At the GGA-PBEsol level, wurtzite AlN with Gd on 8.33% of the cation sites ((0001) film at 0% biaxial strain, one quasi-random Al44Gd4N48 cell) (remark: not checked against measurements) shows a vL along c at constant D of 9.28 km/s. According to LAK on r2SCAN geometries, an O atom (bonded to 2 In and 1 Ga at 1.86 to 2.10 Å) in In-Ga-Zn oxide (amorphous, 2:2:1 metal atomic ratio) (pristine, quenched model 6) (remark: such values missed their lab check; a learned potential made the glass) has an oxygen-17 quadrupolar coupling C_Q of 4.46 MHz. At the HSE06-D3(BJ)//r2SCAN+rVV10 level, acetylacetone (enol) adsorbed on amorphous SiO2 with 4.1 OH per nm² (1.45 nm² cell) (remark: not checked against measurements; one patch of a glass that a learned potential made; the slab has a lower form) shows a molecular adsorption energy, E(surface + molecule) − E(surface) − E(molecule) of -1.18 eV. At the r²SCAN level, dissolved Ni in WC [P-6m2] (rich limits set by the pure elements or spontaneous vacancies, ignoring other compounds) (remark: this method missed its lab check) shows a W-rich equilibrium activation enthalpy of diffusion via V_W, with its most stable site as the zero of energy of 9.33 eV, an activation energy for C-vacancy-mediated diffusion at equilibrium under W-rich conditions, referenced to the most stable site of 6.31 eV, an activation energy for W-vacancy-mediated diffusion at equilibrium under C-rich conditions, referenced to the most stable site of 8.87 eV and a C-rich equilibrium activation enthalpy of diffusion via V_C, with its most stable site as the zero of energy of 7.69 eV. According to r²SCAN, an O atom (bonded to 1 Ga and 3 Zn; 3.00 Å from the defect) at interstitial H (charge +1; as a hydroxyl; nearest metals Zn at 2.3 Å, Zn at 2.4 Å, Zn at 2.5 Å, Zn at 2.8 Å and Zn at 3.2 Å) in amorphous ternary oxide containing gallium and zinc in a mole ratio of 1 to 1 (remark: such values missed their lab check; a learned potential made the glass) has an oxygen-17 quadrupolar coupling C_Q of 3.38 MHz and an asymmetry parameter of the nuclear quadrupole interaction of 0.13. According to r2SCAN ΔSCF on r2SCAN+rVV10 geometries, an Al atom (bonded to 2 C and Cl, and to O of the surface) of intact adsorbed AlMe2Cl on hydroxylated (111)-oriented MgO slab with 13.1 bridged OH groups per nm² (coverage = 1.09/nm2) (remark: its lab check passed, but had no case like this; its calibration, in a metal, may not carry over) has an Al 2p3/2 binding energy (referenced to the vacuum level of the adsorbate-free surface, calibrated to one measured line) of 76.50 eV. At the GGA-PBEsol level, stepped Cu(100) with a single Cu adatom and a close-packed step having Sb at every second edge position (remark: the same calculation in r2SCAN+rVV10 missed its lab check on metal adatoms; the adatom is metastable, as it's lower once it enters or rearranges the surface; the added element's arrangement is assumed) shows an Ead at the lower side of the step edge (isolated-atom reference, negative = stable) of -3.663 eV. At the r²SCAN level, F interstitial at the coincidence-site-lattice interface between RuAl(110) and Ta-terminated TaN(0001) with the WC structure (1.51 nm² of interface per solute atom, surface cell ratio 6:10, relative rotation 24.7°, residual TaN strain 1.6% / -0.5%) (remark: not checked against measurements; an idealized interface, with no sites tried inside the TaN; its electronic state is unsure; the host has moments that may be an artifact; the conductor would break within itself first) shows a free-surface segregation energy (interstitial, bulk RuAl reference, solute on the TaN fracture face, negative = binding) of -6.03 eV. At the HSE06 ΔSCF on r2SCAN+rVV10 geometries level, a surface Al atom (bonded to 3 N, and to N of the adsorbate; 0.1 Å below the adsorbate-free surface's top heavy atom) beside intact adsorbed NF3 on AlN(10-10) (clean surface) (coverage = 1.08/nm2) (remark: its lab check passed, but had no case like this; its calibration, in a metal, may not carry over; at best metastable, as a reacted form is lower) shows an Al 2p3/2 binding energy (referenced to the vacuum level of the adsorbate-free surface, calibrated to one measured line) of 78.26 eV. According to DLPNO-CCSD(T)/CBS//B3LYP-D4 plus ωB97M-V/SMD solvation, the SiH2(OH)-SiH3 + HO2⁻ reaction in water (Si–Si bond oxidation, silicon cluster model) (3 more waters included explicitly, 1 mol dm⁻³ etchant, oxidation proceeds stepwise) (remark: this method missed its lab check; the change with temperature is unreliable) has a lg(k/s⁻¹) per bond from Eyring theory at 80 °C and c(etchant) = 1 mol/L of 8.3. According to RPBE, Cl substituting for Al at the Al3Sc(111)/Ti-terminated TiN(111) coincidence interface (0.87 nm² of interface per solute atom, surface cell ratio 1:4, relative rotation 0°, residual TiN strain -3.4% / -3.4%) (remark: not checked against measurements; an idealized interface, with no sites tried inside the TiN) has a min E_seg vs. substitutional solute in bulk Al3Sc (E_seg < 0: segregation favored) of -0.36 eV. At the r²SCAN level, C replacing As neighboring O replacing As in zinc blende aluminium arsenide (global-minimum configuration found for each charge state) (remark: not checked against measurements) shows a relaxation volume in charge state 0 of -47.7 Å³, a lowest (most negative or least positive) strain derivative of the formation energy among defect orientations, (001) biaxial tension, q = 0 of 196 meV/%, a maximum dE_f/dε over defect orientations for biaxial tensile strain in the (001) plane, charge state 0 of 257 meV/%, a strain sensitivity of the defect formation energy under [110] uniaxial tensile stress, signed minimum over orientations (q = 0) of 35 meV/% and a highest slope of formation energy vs. tensile strain among defect orientations, uniaxial stress along [110], charge 0 of 168 meV/%. According to PBEsol + Boltzmann transport with a constant mean free path, Zr2Au [I4/mmm] (r2SCAN structure) (remark: the same calculation in r2SCAN missed its lab check; the lattice has imaginary phonons at 295 K in one or more functionals) has a Hall carrier concentration nH at 295 K (from the magnitude of the mean RH) of 8.76 ×10²² cm⁻³ and a Hall-effect mobility at 295 K per nm of carrier mean free path of 0.395 cm²/(V s). According to r²SCAN, tetragonal HfNi4P2 [P4_2/mnm] (DFT-r2SCAN optimised crystal structure) has a Sharvin conductance per unit area through the (001) plane of 0.667 ×10¹⁵ S/m², a Sharvin conductance per unit area through the (100) plane of 0.600 ×10¹⁵ S/m², a Sharvin conductance per unit area through the (110) plane of 0.620 ×10¹⁵ S/m², a Sharvin conductance per unit area through the (101) plane of 0.652 ×10¹⁵ S/m² and a Sharvin conductance per unit area through the (111) plane of 0.640 ×10¹⁵ S/m². According to ωB97X-D3(BJ), gaseous TiOBr2 (name: dibromooxotitanium) has a stockholder (Hirshfeld) charge on Ti of 0.66 e, a stockholder (Hirshfeld) charge on O of -0.34 e and a Hirshfeld partial charge on each bromine atom of -0.16 e. At the HSE06//r2SCAN+rVV10 level, the reaction OH(surface) + HBr(g) → Br(surface) + H2O(g) on GaN(0001), with OH on three in four of the top Ga atoms and H2O on the rest, after replacing 2.9 OH per nm² by Br (1.05 nm² cell) (remark: not checked against measurements; a rebuilt layer, which a real surface needn't reach; the polar slab has an unscreened field; the starting surface has a lower form) shows a mean energy change of the reaction on going from zero to this coverage of -0.69 eV and a ΔEr averaged over the coverage interval starting at 1.0 nm⁻² and ending at this coverage of -0.69 eV. At the GGA-PBEsol level, amorphous Ru80Al20 (a-Ru80Al20) (liquid-quenched) (remark: one sample is partly crystalline; a learned potential made the glass) shows a ρ of 10.4 g/cm^3. At the PBE0-D3(BJ)//ωB97X-D3(BJ) level, gaseous HfCl2(OH)2 (name: dichlorodihydroxohafnium) (remark: not checked against measurements) shows a vertical IE of 10.94 eV, an adiabatic ionization potential of 10.50 eV, an EA_adiab of 0.22 eV and a vertical detachment energy (VDE) of the anion of 2.13 eV. At the RPBE + defect scattering theory level, B at an interstitial site in orthorhombic titanium disilicide (TiSi2) [Fddd] (a < b < c axis setting) (remark: not checked against measurements) shows an average residual resistivity per at.% over crystal directions, dilute limit of 5.85 μΩ cm per at.%. According to HSE06, the O-site N dopant in a-InGaZnO4 (oxygen position formerly bound to one gallium (1.83 Å) and two zinc atoms (1.93, 1.96 Å)) (remark: a learned potential made the glass; not checked against measurements, and a related check on crystals missed; the RPA puts such levels lower in energy; one site in one model; includes a lasting rearrangement of the glass) has a (+1/-1) thermodynamic transition level below the conduction band edge of 1.05 eV. At the ωB97M-V/C-PCM//B3LYP-D4 level, the breaking of the Ge-O bond in a cluster model of GeO2, GeCl3-OGeH3, by aqueous H2O2 along a pathway that preserves the latter's O-O bond (with 3 extra explicit water molecules and 1 M etchant, via an associative route) (remark: this method missed its lab check; the change with temperature is unreliable) shows a lg(k/s⁻¹) per bond from Eyring theory at 80 °C and c(etchant) = 1 mol/L of 2.2. At the transition-state theory on rev-vdW-DF2//r2SCAN+rVV10 level, the reaction O-H* + HfCl4 → O-HfCl3* + HCl at a full inhibitor layer of butanethiol (bound by BuSH + OH* → C4H9S* + H2O; 5.7 per nm²), less one molecule per cell, on wurtzite CoO(0001) with 5.7 bridging OH per nm² (a model of cobalt's native oxide) (1.40 nm² cell, gas at 10 Pa) (remark: not checked against measurements; from a constrained structure, not a true saddle; the top may be a constrained point on the way into the layer; this method nearly closes the oxide's gap; with estimated vibrations) shows a common logarithm of the net per-site reaction rate in s⁻¹ at 150 °C, competition from other reactions ignored of -6.4, a common logarithm of the net per-site reaction rate in s⁻¹ at 250 °C, competition from other reactions ignored of -5.3 and a common logarithm of the net per-site reaction rate in s⁻¹ at 350 °C, competition from other reactions ignored of -4.5. According to ωB97X-D3(BJ), gaseous SnH3(CF3)⁻ (doublet, anion of: trihydrido(trifluoromethyl)tin) has a stockholder (Hirshfeld) charge on Sn of -0.04 e, a lowest Hirshfeld (stockholder) charge at any one hydrogen centre of -0.19 e, a Hirshfeld charge of the most positive hydrogen atom of -0.15 e, a total Hirshfeld charge of the CF₃ fragment of -0.47 e, a Hirshfeld atomic spin population of tin of 0.56 and a least positive Hirshfeld spin population of any hydrogen atom of 0.00. According to ωB97M-V/SMD//B3LYP-D4, Ge-Cl cleavage by HF2⁻(aq) in Ge(OH)3-Cl (with 3 extra explicit water molecules and 1 M etchant, via an associative route) (remark: this method missed its lab check) has a gas-phase electronic contribution to ΔG‡ at 25 °C of -139.7 kJ/mol, a ΔΔG‡_solv (continuum model, 25 °C) of 88.7 kJ/mol, a ZPE part of the Gibbs barrier (25 °C) of 10.2 kJ/mol, a thermal enthalpy correction to ΔG‡ (excluding ZPE) at 25 °C of -2.2 kJ/mol and a −TΔS‡ at 25 °C of 58.5 kJ/mol. According to rev-vdW-DF2, an ordered monolayer of the phosphonic acid C2H7O3P (R-PO(OH)2 → RPO3H* + H*, R = ethyl, H* on a surface anion) on TiO2(101) (anatase, clean surface) (5.17 molecules/nm², 2 per cell) (remark: this kind of calculation missed its lab check; protons moved, so the layer isn't quite the equation's product) has a SAM thickness (uncoated surface's top atom to molecules' top atom, H atoms excluded) of 5.2 Å. At the ωB97M-V//ωB97X-D3(BJ) level, the gas-phase dissociation ReF3⁻ → ReF2 + F⁻ (remark: not checked against measurements) shows a dissociation energy at 0 K of 3.37 eV. At the PBEsol Born charges level, the cell's unreacted Si-H bonds (14, held in place) around the step BH3(g) + H* → BH2* + H2(g) (at a surface Ge atom next to Ge) on H-terminated Si(001)-(2×1) (slab model with a cell area of 2.4 nm²) (remark: not checked against measurements; rough, from few k-points) shows a total infrared stretching intensity before the reaction step, polarised perpendicular to the surface of 185 km/mol. According to r2SCAN+rVV10 on rescaled rev-vdW-DF2 geometries, one rhodium atom incorporated on the nickel sublattice of NiSi at 1.7 Å below the Ni/Si-terminated (111) face (indices refer to a cell with b < a < c) (remark: the same calculation in rev-vdW-DF2 missed its lab check on pure metals) has an incorporation energy of Rh in place of Ni with respect to crystalline Rh and ferromagnetic crystalline Ni of -0.57 eV and an E_seg (vs. equivalent site 4.0 Å deep, negative when this site is preferred) of -0.05 eV. At the binary-encounter-Bethe (BEB) theory on Hartree-Fock orbitals with an ωB97M-V threshold level, gaseous Sn(NCO)4 (name: tetrakis(isocyanato)tin) (remark: not checked against measurements) shows a Maxwellian-averaged ionization rate coefficient at an electron temperature of 2 eV of 1.3e-16 m³/s, a Maxwellian-averaged ionization rate coefficient at an electron temperature of 3 eV of 1.5e-15 m³/s, a Maxwellian-averaged ionization rate coefficient at an electron temperature of 5 eV of 1.3e-14 m³/s and a Maxwellian-averaged ionization rate coefficient at an electron temperature of 10 eV of 8.8e-14 m³/s. According to harmonic transition-state theory on rev-vdW-DF2, the Ti(NH2)F* fragmentation step giving TiF* + NH2* on a TiN(100) slab with an N/Ti mixed termination (remark: this method missed its lab check on barriers; the saddle is mainly another motion than the bond's breaking) has a log10 kf(200 °C) in s⁻¹ of -6.5, a log10 kf(300 °C) in s⁻¹ of -2.9, a log10 kf(400 °C) in s⁻¹ of -0.5 and a lg(k_rev/s⁻¹) at 300 °C, site-normalised, unit coverages of 12.6. At the r2SCAN+rVV10 level, HfCl4 at the β-Si3N4(0001) surface with Cl and NH densities of 6.0 and 6.0 per nm² (non-dissociative adsorption, θ = 0.67 nm⁻²) shows a Q_Bader(adsorbate), net of 0.01 e and a vacuum level shift upon adsorption of -0.03 eV. At the r²SCAN level, regular O atom near the a-HfO2/a-In2O3 interface (1.6 Å into the amorphous In2O3 from interface 2, total charge +1, reaction: O-H → H on another O, sought towards the channel's middle) (remark: one path at one site in one model; the reactants have a lower arrangement; not checked against measurements) shows a forward reaction barrier of 0.35 eV and a reaction energy (negative = exothermic) of -0.24 eV.